First-principles data

RPBE//rev-vdW-DF2 run on the reaction HCHO* → CH2* + O* on Mo(110) precovered with 2.3 acac per nm², 1.75 nm² cell, acac: acetylacetonate (remark: the layer has a lower arrangement that the search missed; any barrier to entering the layer is left out) finished: energy of the transition state relative to the gas-phase reactant = -0.22 eV
RPBE//rev-vdW-DF2 run on HCOOH* dissociation into HCO* and OH* on Cl-precovered Ru(0001) (5.9 Cl/nm²), slab area 1.02 × 10⁻¹⁴ cm² per cell (remark: the barrier may be too high, as the path starts above the reactants' lowest state; any barrier to entering the layer is left out) finished: energy of the transition state relative to the gas-phase reactant = 1.17 eV